[phonons alone in r2SCAN, at 300 K] monoclinic ScNi8P2 (space group C2/m): mean free path of conduction electrons at 300 K with the r2SCAN meta-GGA = 6.8 nm
[phonons alone in r2SCAN, at 300 K] rhombohedral Ta4C3 (space group R3m): mean free path of conduction electrons at 300 K with the r2SCAN meta-GGA = 8.0 nm
[phonons alone in r2SCAN, at 300 K] rhombohedral Ho3Cd8 (space group R-3m): mean free path of conduction electrons at 300 K with the r2SCAN meta-GGA = 10.6 nm
[phonons alone in r2SCAN, at 300 K] trigonal KNa2 (space group P-3m1): mean free path of conduction electrons at 300 K with the r2SCAN meta-GGA = 18.5 nm
[phonons alone in r2SCAN, at 300 K] monoclinic Nb2Te2Se (space group C2/m): mean free path of conduction electrons at 300 K with the r2SCAN meta-GGA = 3.8 nm
[phonons alone in r2SCAN, at 300 K] orthorhombic Sc3Ir4Al (space group Pmmm): mean free path of conduction electrons at 300 K with the r2SCAN meta-GGA = 124.5 nm
[phonons alone in r2SCAN, at 300 K] monoclinic Nd2Ta3Si4 (space group P2_1/c): mean free path of conduction electrons at 300 K with the r2SCAN meta-GGA = 4.2 nm
[phonons alone in r2SCAN, at 300 K] monoclinic Sc4TaN5 (space group C2/m): mean free path of conduction electrons at 300 K with the r2SCAN meta-GGA = 9.3 nm
[phonons alone in r2SCAN, at 300 K] Zr2AgCd (space group P4mm): mean free path of conduction electrons at 300 K with the r2SCAN meta-GGA = 8.5 nm
[phonons alone in r2SCAN, at 300 K] tetragonal Hf2Pd3Cu (space group P4mm): mean free path of conduction electrons at 300 K with the r2SCAN meta-GGA = 19.9 nm
[phonons alone in r2SCAN, at 300 K] monoclinic K3In4Bi4 (space group C2/m): mean free path of conduction electrons at 300 K with the r2SCAN meta-GGA = 3.7 nm
[phonons alone in r2SCAN, at 300 K] cubic PmMg (space group Pm-3m): mean free path of conduction electrons at 300 K with the r2SCAN meta-GGA = 2.8 nm
[phonons alone in r2SCAN, at 300 K] monoclinic Sc6Te2Se (space group C2/m): mean free path of conduction electrons at 300 K with the r2SCAN meta-GGA = 4.1 nm
[phonons alone in r2SCAN, at 300 K] orthorhombic ZrTa2C3 (space group Immm): mean free path of conduction electrons at 300 K with the r2SCAN meta-GGA = 5.0 nm
[phonons alone in r2SCAN, at 300 K] tetragonal ThSbTe (space group P4/nmm): mean free path of conduction electrons at 300 K with the r2SCAN meta-GGA = 7.5 nm
[phonons alone in r2SCAN, at 300 K] B13C2 (space group R-3m): mean free path of conduction electrons at 300 K with the r2SCAN meta-GGA = 4.4 nm